First-principles data

HSE run on Zr7SnO16 [P1] finished: theoretical E_g = 5.36 eV
r²SCAN run on Ba3Al5 [P63/mmc] finished: elastic shear modulus = 19 GPa, elastic modulus = 48 GPa